Simulation summary

Crystal; Case; Theory; Remark; Result
reaction Al(CH3CH(CH2)CH3)2(CH2CHCH2)* → Al(CH3CH(CH2)CH3)(CH2CHCH2)* + CH3CH(CH2)CH3* on Al/Rh-terminated RhAl(110); -; harmonic transition-state theory on optB88-vdW//rev-vdW-DF2; "the same calculation in rev-vdW-DF2 missed its lab check on barriers; no saddle was found on the path"; "log10 of the reverse rate constant in s⁻¹ at 300 °C, per site at unit coverages 10.3; log10 of the fraction of gas-phase collisions with the surface that lead to reaction at 300 °C 0.0"
unsupported 5-cation-layer HfO2 (-111) slab cleaved from the monoclinic P21/c phase; with 3 NH3 taken up on each face per 44 Å² cell; r²SCAN+rVV10; "not checked against measurements; sensitive to the arrangement of H"; "abs(E_vac(top face) − E_vac(bottom face)) 0.01 eV; ionisation potential shift relative to the clean slab (measured from the bulk valence band maximum, averaged over the two faces) -2.81 eV"
p(2×1)-O/Mo(110) (0.5 ML, threefold hollow); C atom (bonded to H, O and C, and to 2 Mo of the surface) of intact adsorbed butanal, coverage 0.89 per nm²; r²SCAN ΔSCF on r²SCAN+rVV10 geometries; its lab check passed, but had no case like this; C 1s binding energy (referenced to the Fermi level, calibrated to one measured line) 284.83 eV
gaseous SnH3(SMe); name: trihydrido(methanethiolato)tin; r²SCAN-D4//ωB97X-D3(BJ); not checked against measurements; "vertical IP 8.72 eV; adiabatic ionisation potential (AIP) 8.43 eV; AEA 0.36 eV; anion vertical detachment energy 1.59 eV"